DFT results

- US2Cl2 (C2/m): HSE06 computed direct band gap 2.67 eV
- hexagonal LaZnGe (P6̄m2): r²SCAN per-atom electron population of the occupied Ge(4s) states 1.5, centroid of the occupied Ge 4s PDOS (EF = 0) -8.65 eV, per-atom electron population of the occupied Ge(4p) states 3.5, centroid of the occupied Ge 4p PDOS (EF = 0) -2.32 eV
- Mg2PtAu4 (I4/mmm): r²SCAN ωp 3.83 eV, root-mean-square Fermi velocity 7.39 ×10⁵ m/s, interconnect figure of merit ρλ 29.2 ×10⁻¹⁶ Ω m², lowest free-carrier plasma energy 2.25 eV, maximum plasma frequency 4.42 eV, resistivity × MFP along the best axis 23.8 ×10⁻¹⁶ Ω m²
- monoclinic SrAgFe₂Cl₈ (C2/m): r2SCAN+U+rVV10 shifted to the HSE06 gap long-wavelength index of refraction 1.87, clamped-ion dielectric permittivity ε(∞) 3.49, n(589 nm) 1.87, Δn (long-wavelength limit) 0.052, Δn at 589 nm 0.672, lowest photon energy with direct absorption coefficient α_dir ≥ 1 μm⁻¹ 1.80 eV
- orthorhombic C₄H₄N₂NiO₁₀V₄ (Cmcm): r2SCAN+rVV10 pressure coefficient of the band gap dE_g/dP -6.6 meV/GPa, computed V(dE_g/dV) 0.44 eV, computed derivative of the smallest direct gap with respect to ln V -0.14 eV, volume scaling exponent of the magnetic moment 0.12, B 66.9 GPa
- orthorhombic Sr₂Au₃P (Pmm2): r²SCAN unscreened Drude ħω_p 4.20 eV, minimum unscreened plasma energy over polarizations 2.98 eV, lowest bulk plasmon energy 11.39 eV, fraction of incident sunlight absorbed by an opaque specimen 55 %, light transmittance τv of a 10 nm layer 47 %, width of the photon-energy range with hyperbolic dispersion 0.00 eV
- orthorhombic ZrMnP (Pnma): r²SCAN principal component of the electric field gradient at the zirconium site -2.27 ×10²¹ V/m², asymmetry parameter of the electric field gradient at Zr 0.04, Zr quadrupolar coupling constant CQ (absolute value) 9.66 MHz, highest NQR transition frequency for Zr 2.90 MHz, principal component of the electric field gradient at the manganese site -1.28 ×10²¹ V/m², asymmetry parameter of the electric field gradient at Mn 0.99
- monoclinic Sc₆C₃Se₂ (C2/m): r²SCAN μ_0M_s 0.060 T, spin polarization P at the Fermi energy -19 %
- hexagonal Ti₂Mn₃Al (P6₃/mmc): r²SCAN imaginary part of the interband dielectric function at 0.5 eV 58, imaginary part of the interband dielectric function at 0.75 eV 49, imaginary part of the interband dielectric function at 1 eV 40, imaginary part of the interband dielectric function at 1.25 eV 36, imaginary part of the interband dielectric function at 1.5 eV 33, imaginary part of the interband dielectric function at 2 eV 25
- tetragonal CaYB₁₂ (P4/mmm): r²SCAN CIELAB lightness L* 52, color coordinate a* -5, CIELAB yellow-blue coordinate b* -15, C* (CIELAB color) 16
- TiSn3O8 (Immm): r2SCAN shifted to the HSE06 gap lowest photon energy with direct absorption coefficient α_dir ≥ 1 μm⁻¹ 4.51 eV, computed excess of the optical onset over the energy gap 0.74 eV, lowest photon energy with direct absorption coefficient α_dir ≥ 10 μm⁻¹ 4.92 eV, absorption coefficient at 589 nm from direct transitions 0.00 per μm, theoretical maximum power conversion efficiency of a 0.5 μm thick solar cell from direct absorption 0.0 %
- triclinic C₁₇H₁₂Br₂N₄O₂S (P1̄): r2SCAN+rVV10 Bader partial charge averaged over C sites 0.23 e, Bader partial charge averaged over H sites 0.13 e, Bader partial charge averaged over O sites -1.25 e, Bader partial charge averaged over N sites -0.80 e, Bader partial charge averaged over S sites 0.39 e, Bader partial charge averaged over Br sites -0.09 e
- monoclinic Cs₃Sr₂PaS₆ (C2/m): r2SCAN+rVV10 electron effective mass for density of states calculations 20 mₑ, NC (300 K) 2.2e+21 cm⁻³, gap to the next-higher conduction band 0.16 eV, mh* 2.9 mₑ, DOS effective mass m*_DOS (holes) 5.8 mₑ, effective density of states in the valence band at 300 K 3.5e+20 cm⁻³
- monoclinic FrAlP₂S₇ (C2): r2SCAN+rVV10 E_f -0.77 eV per atom
- ErTmO2Se (P21/m): r²SCAN E_f -3.49 eV per atom
- monoclinic LaRhZn (C2/m): r²SCAN E_f -0.65 eV per atom
- monoclinic Ra₂AcRuO₆ (C2/m): r²SCAN E_f -2.55 eV per atom
- orthorhombic Ca₃SnTe₄ (Cmmm): r2SCAN+rVV10 shifted to the HSE06 gap computed excess of the optical onset over the energy gap 0.18 eV, lowest photon energy with direct absorption coefficient α_dir ≥ 10 μm⁻¹ 2.77 eV, absorption coefficient at 589 nm from direct transitions 0.00 per μm, theoretical maximum power conversion efficiency of a 0.5 μm thick solar cell from direct absorption 13.0 %
- trigonal RbPbIrCl₆ (P3̄1c): r2SCAN+rVV10 principal component of the electric field gradient at the chlorine site 17.4 ×10²¹ V/m², asymmetry parameter of the electric field gradient at Cl 0.46, Cl quadrupolar coupling constant CQ (absolute value) 34.4 MHz, highest NQR transition frequency for Cl 17.8 MHz
- tetragonal Ba₂Sr₅Bi₃O₂ (I4/mmm): r2SCAN+rVV10 ωp 1.58 eV, root-mean-square Fermi velocity 2.88 ×10⁵ m/s, interconnect figure of merit ρλ 65.4 ×10⁻¹⁶ Ω m², lowest free-carrier plasma energy 0.66 eV, maximum plasma frequency 1.88 eV, resistivity × MFP along the best axis 46.8 ×10⁻¹⁶ Ω m²
- Y3CoTe (P21/m): r2SCAN+rVV10 volume 26.0 Å³ per atom
- orthorhombic Ag₂NiScF₇ (Imm2): r2SCAN+U mean-field transition temperature TMF 37 K, Weiss temperature -37 K, magnon energy bandwidth 9.4 meV, maximum magnon velocity v_max 5.2 km s⁻¹, slowest magnon speed 0.89 km s⁻¹
- HfVB3 (Cmcm): r²SCAN average Bader volume of Hf 10.8 Å^3, average Bader volume of V 9.7 Å^3, average Bader volume of B 9.2 Å^3
- SrPd4AlSn2 (R-3m): r²SCAN computed band gap Eg 0.00 eV
- orthorhombic Na₄Au₂BiAs (Amm2): r²SCAN E_f -0.51 eV per atom
- tetragonal Ba₄InSb₄ (P4₂/nmc): r2SCAN+rVV10 volume 40.9 Å³ per atom
- monoclinic BaFe₂AsN₂ (P2₁/m): r²SCAN per-atom electron population of the occupied Ba(5p) states 6.0, centroid of the occupied Ba 5p PDOS (EF = 0) -13.34 eV, per-atom electron population of the occupied Fe(3d) states 6.5, centroid of the occupied Fe 3d PDOS (EF = 0) -3.27 eV, per-atom electron population of the occupied As(4s) states 1.7, centroid of the occupied As 4s PDOS (EF = 0) -11.55 eV
- C9H3BrOS2 (P-1): r2SCAN+rVV10 volume 13.4 Å³ per atom
- triclinic C₁₃H₁₁N₃O₂ (P1̄): r2SCAN+rVV10 computed direct band gap 2.29 eV
- tetragonal holmium thiophosphate (I4₁/acd): HSE06 (remark: 4f levels left out) computed direct band gap 3.23 eV
- trigonal SrAlIO₆ (P3̄1c): r²SCAN conduction-band effective mass 0.70 mₑ
- Ni5Ir2Ga (Fmmm), 193Ir Mössbauer spectrum: r²SCAN Ir isomer shift δ (vs. Ir metal) 0.64 mm/s